{"formula": "O-site C with added H close to the a-SiO2/a-InGaZnO4 interface", "case": "4.0 Å into the a-InGaZnO4 from interface 1", "xc": "r2SCAN", "remark": "one site in one model; one charge is only metastable; the glass itself may hold the carrier; the passivant doesn't stay bonded at the defect; includes a wider rearrangement of the stack; an unsure charge correction; its depth differs with its charge; the same calculation in HSE06 missed its lab check", "transition level above valence band of amorphous InGaZnO4 (+7/+5) [eV]": 1.54, "transition level above valence band of amorphous InGaZnO4 (+6/+5) [eV]": -0.08}
{"formula": "O-site C with added F close to the a-Al2O3/a-InGaZnO4 interface", "case": "1.2 Å into the a-InGaZnO4 from interface 1", "xc": "r2SCAN", "remark": "one site in one model; one charge is only metastable; the glass itself may hold the carrier; includes a wider rearrangement of the stack; its depth differs with its charge; the same calculation in HSE06 missed its lab check", "transition level above valence band of amorphous InGaZnO4 (0/-1) [eV]": 2.24}
{"formula": "O-site C with added H close to the a-HfO2/a-InGaZnO4 interface", "case": "3.1 Å into the a-InGaZnO4 from interface 1", "xc": "TASK", "remark": "one site in one model; one charge is only metastable; the glass itself may hold the carrier; the passivant doesn't stay bonded at the defect; includes a wider rearrangement of the stack; its depth differs with its charge; the same calculation in HSE06 missed its lab check", "transition level above valence band of amorphous InGaZnO4 (+3/+2) [eV]": 3.09}